DFT results

[HSE06, of the electrons alone, at long wavelengths] InScS3 (space group I41/amd, tetragonal): n = 2.425, birefringence = 0.018
[GGA-PBEsol] TiMgDy2O6 (space group P21/c, monoclinic): E_f = -3.38 eV per atom
[TASK] PdK2As2 (space group Cmcm, orthorhombic): theoretical Eg,dir^TASK − Eg,fund^TASK = 0.08 eV
[HSE06, on the structure from r2SCAN+U, of the electrons alone, at long wavelengths] spinel cobalt gallate: birefringence = 0.000, n = 1.949; vs experiment: refractive index 1.98 (spinel, single crystal, at 800 nm, ellipsometry)